Calculated properties

Ti$_{4}$Ru$_{5}$Ga (P4/mmm, no. 123), point defect Pb$_\text{Ga}$, 1-in-4 replacement by PBEsol => density of electronic states g(E) within roughly 0.4 eV on either side of the Fermi level 0.286 states/eV per atom
SnMoO$_{4}$ (I4$_{1}$md, no. 109), point defect Ta$_\text{Mo}$, 1-in-4 replacement by HSE06 (remark: not the ground state) => density of electronic states g(E) within roughly 0.4 eV on either side of the Fermi level 0.031 states/eV per atom, spin polarization near the Fermi level 97.68 %, cell spin magnetic moment 7 Bohr magnetons, largest local spin magnetic moment μ$_{spin}$ 1.791 Bohr magnetons
GaAlNAs (Cm, no. 8), neutral point defect V$_\text{Al}$ (next to 3 N), 36-atom host supercell by r2SCAN => density of electronic states g(E) within roughly 0.4 eV on either side of the Fermi level 0.188 states/eV per atom
FeSN (Pmn21) by MS1 => density of electronic states g(E) within roughly 0.4 eV on either side of the Fermi level 0.149 states/eV per atom, spin polarization near the Fermi level -7.72 %, largest local spin magnetic moment μ$_{spin}$ 0.749 Bohr magnetons
La$_{2}$BiO$_{2}$ (I4/mmm, no. 139), point defect B$_\text{O}$, 1-in-10 replacement by PBEsol => density of electronic states g(E) within roughly 0.4 eV on either side of the Fermi level 0.240 states/eV per atom
W$_{3}$Mo$_{8}$ (C2/m, no. 12), point defect Re$_\text{Mo}$ (site 4 of 4), 1-in-24 replacement by PBEsol => density of electronic states g(E) within roughly 0.4 eV on either side of the Fermi level 0.622 states/eV per atom
TiMnPd$_{6}$Zn$_{8}$ (I4/mmm, no. 139) by BEEF-vdW (remark: doubtful) => density of electronic states g(E) within roughly 0.4 eV on either side of the Fermi level 0.456 states/eV per atom, spin polarization near the Fermi level -9.55 %, largest local spin magnetic moment μ$_{spin}$ 3.538 Bohr magnetons, ΔE$_{mix}$ vs. P4/mmm MnPd$_{3}$Zn$_{4}$ and P4/mmm TiPd$_{3}$Zn$_{4}$ -0.445 meV per atom
YCoAl$_{5}$ (P4/mmm, no. 123), point defect Cd$_\text{Al}$ (12-fold site), 1-in-20 replacement by LDA (remark: doubtful: the k-mesh, or the interpolation on it, may be too coarse) => density of electronic states g(E) within roughly 0.4 eV on either side of the Fermi level 0.303 states/eV per atom
Sc$_{4}$PdNi$_{2}$Ag (R-3m, no. 166) by vdW-DF3-opt2 => density of electronic states g(E) within roughly 0.4 eV on either side of the Fermi level 0.778 states/eV per atom
TaV$_{2}$SnS$_{8}$ (P2/m, no. 10), point defect In$_\text{V}$ (site 2 of 2), 1-in-4 replacement by r2SCAN+D3(BJ) => density of electronic states g(E) within roughly 0.4 eV on either side of the Fermi level 0.308 states/eV per atom, spin polarization near the Fermi level 75.73 %, cell spin magnetic moment 3.989 Bohr magnetons, largest local spin magnetic moment μ$_{spin}$ 1.636 Bohr magnetons
Hf3Fe (Cmcm) by PBEsol => density of electronic states g(E) within roughly 0.4 eV on either side of the Fermi level 1.165 states/eV per atom
RhCo$_{8}$S$_{8}$ (I4/mmm, no. 139) by OFR2 => density of electronic states g(E) within roughly 0.4 eV on either side of the Fermi level 0.460 states/eV per atom
Ti$_{2}$Zr$_{2}$MoC$_{5}$ (R3m, no. 160) by HISS => density of electronic states g(E) within roughly 0.4 eV on either side of the Fermi level 0.162 states/eV per atom
Pt$_{6}$CuSb (P4/mmm, no. 123) by HISS => density of electronic states g(E) within roughly 0.4 eV on either side of the Fermi level 0.458 states/eV per atom
Ta3W3Mo2 (P-1), neutral Mo-on-Ta antisite (next to 2 Mo and 6 W), 32-atom cell by optB88-vdW => density of electronic states g(E) within roughly 0.4 eV on either side of the Fermi level 0.493 states/eV per atom
Y$_{4}$Ag$_{3}$Ga (R-3m, no. 166), neutral point defect Ag$_\text{Y}$ (next to 5 Ag and 3 Ga), 32-atom host supercell by rMS-RPBEl => density of electronic states g(E) within roughly 0.4 eV on either side of the Fermi level 0.708 states/eV per atom
La2ZrTiSi2 (P-4m2) by HSE06 => density of electronic states g(E) within roughly 0.4 eV on either side of the Fermi level 0.790 states/eV per atom
Ca$_{2}$IrRh$_{3}$ (R-3m, no. 166), neutral point defect V$_\text{Ir}$, 24-atom host supercell by optB88-vdW (remark: doubtful: the average over energy may be far from the value at the Fermi level itself, and can even change the other way) => density of electronic states g(E) within roughly 0.4 eV on either side of the Fermi level 1.006 states/eV per atom
RuCu$_{4}$Al$_{2}$ (I4mm, no. 107) by rev-vdW-DF2 => density of electronic states g(E) within roughly 0.4 eV on either side of the Fermi level 0.667 states/eV per atom
TaNb2Mo2W6 (Cm) by HSE06 => density of electronic states g(E) within roughly 0.4 eV on either side of the Fermi level 0.361 states/eV per atom
Mg$_{6}$IrZn (I4/mmm, no. 139) by optB88-vdW => density of electronic states g(E) within roughly 0.4 eV on either side of the Fermi level 0.300 states/eV per atom
palladosilicide (Pd$_{2}$Si) by HSE12s => density of electronic states g(E) within roughly 0.4 eV on either side of the Fermi level 0.168 states/eV per atom
LaB$_{2}$C (R-3m, no. 166) by TASK => density of electronic states g(E) within roughly 0.4 eV on either side of the Fermi level 0.245 states/eV per atom
Ba$_{2}$ScPd$_{4}$Sb$_{3}$ (P-4m2, no. 115), neutral point defect V$_\text{Pd}$ (site 2 of 3), 30-atom host supercell by r2SCAN+SOC => density of electronic states g(E) within roughly 0.4 eV on either side of the Fermi level 0.540 states/eV per atom
Ta$_{2}$CrCo (P4/mmm, no. 123) by HSEsol => density of electronic states g(E) within roughly 0.4 eV on either side of the Fermi level 0.553 states/eV per atom
La3Pt2Si4 (C2/m), neutral Pt-on-Si antisite (next to 2 Pt and 1 Si), 27-atom cell by HSE06 => density of electronic states g(E) within roughly 0.4 eV on either side of the Fermi level 0.431 states/eV per atom
WRu$_{3}$Si$_{2}$ (P4/mmm, no. 123), point defect Ge$_\text{Si}$, x_Ge = 25% by BLYP => density of electronic states g(E) within roughly 0.4 eV on either side of the Fermi level 0.449 states/eV per atom
TiFeP (P-62m, no. 189), point defect S$_\text{P}$ (next to 3 Fe and 6 Ti), 1-in-9 replacement by LDA => density of electronic states g(E) within roughly 0.4 eV on either side of the Fermi level 0.782 states/eV per atom
InSbO$_{2}$ (R-3m, no. 166) by r2SCAN (remark: doubtful) => density of electronic states g(E) within roughly 0.4 eV on either side of the Fermi level 0.152 states/eV per atom
PrLiIn5 (P4/mmm) by r2SCAN => density of electronic states g(E) within roughly 0.4 eV on either side of the Fermi level 0.831 states/eV per atom, spin polarization near the Fermi level 51.53 %, largest local spin magnetic moment μ$_{spin}$ 2.350 Bohr magnetons
Mg$_{8}$Rh$_{3}$Au (C2/m, no. 12) by PBEsol => density of electronic states g(E) within roughly 0.4 eV on either side of the Fermi level 0.359 states/eV per atom, ΔE$_{mix}$ vs. I4/mmm Mg$_{2}$Rh and I4/mmm Mg$_{2}$Au 7.259 meV per atom
Al$_{8}$C$_{3}$N$_{4}$ (R-3m, no. 166), point defect Cl$_\text{C}$ (4-fold site), 1-in-12 replacement by PBEsol => density of electronic states g(E) within roughly 0.4 eV on either side of the Fermi level 0.101 states/eV per atom